{"compound": "AgMo5", "space_group": "C2/m", "method": "EAM (force field)", "B0 [GPa]": 195}
{"compound": "Co2CuNbTi", "space_group": "Pmc21", "method": "PBEsol", "B0 [GPa]": 191}
{"compound": "Bi2Ir", "space_group": "C2/m", "method": "SevenNet-l3i5 (machine-learned potential)", "B0 [GPa]": 41}
{"compound": "GeO8SiSnZr", "space_group": "I-4m2", "method": "SevenNet-0 (machine-learned potential)", "B0 [GPa]": 187}
{"compound": "Al16CuRhRu6", "space_group": "C2/m", "method": "MACE-MPA-0 (machine-learned potential)", "B0 [GPa]": 158}
{"compound": "NiO5Ti2", "space_group": "Cmcm", "method": "SevenNet-l3i5 (machine-learned potential)", "B0 [GPa]": 162}
{"compound": "Ga6LaNi3Pt", "space_group": "Amm2", "method": "r2SCAN", "B0 [GPa]": 130}
{"compound": "CaLaSe2", "space_group": "I41/amd", "method": "PBEsol", "B0 [GPa]": 65}